HSE06 predicts that a Nb–In defect pair (Nb_{Hf}–In_{Hf}) in baddeleyite-type HfO2 (charge +1, spin 1/2, about C1 symmetry, nucleus: O with 3 Hf at 2.04 to 2.19 Å, 2.71 Å from the atom with the most spin) has an isotropic ¹⁷O hyperfine coupling a of -10.6 MHz, an axial ¹⁷O hyperfine coupling b (A∥ = a + 2b) of -9.83 MHz, a net spin on the atom (in its Voronoi cell) of 0.055 electrons, a net s spin on the atom (in its PAW sphere) of 0.002 electrons and a net p spin on the atom (in its PAW sphere) of 0.051 electrons.
DD-PBE0 on HSE06 geometries gives Mg on Al's site next to Si on Al's site in α-Al2O3 (R-3c) (charge -1, spin 1/2, about C1 symmetry, nucleus: O with 3 Al at 1.79 to 1.92 Å, 2.32 Å from the atom with the most spin) (remark: this charge is never the stable one) an isotropic ¹⁷O hyperfine coupling a of -92.4 MHz, an axial ¹⁷O hyperfine coupling b (A∥ = a + 2b) of -11.3 MHz, a quadrupole coupling eQVzz/h of ¹⁷O of 2.40 MHz and a net spin on the atom (in its Voronoi cell) of 0.082 electrons.